* gas-phase reaction SnH2(PH3) → SnH2 + PH3: PBE0-D3(BJ) d(Sn-P) to the leaving ligand in the reactant 2.672 angstrom, total Mayer-Wiberg bond order to the leaving ligand 0.66, inverse compliance constant of the breaking bond 65 N/m, atoms-in-molecules (AIM) charge on the leaving ligand in the reactant 0.11 e, vertical electronic dissociation energy (unrelaxed fragments) 87 kJ/mol
* the gas-phase reaction SnF4(PMe3) → SnF4 + PMe3: PBE0-D3(BJ) d(Sn-P) to the leaving ligand in the reactant 2.578 angstrom, total Mayer-Wiberg bond order to the leaving ligand 0.59, inverse compliance constant of the breaking bond 110 N/m, atoms-in-molecules (AIM) charge on the leaving ligand in the reactant 0.38 e, vertical electronic dissociation energy (unrelaxed fragments) 229 kJ/mol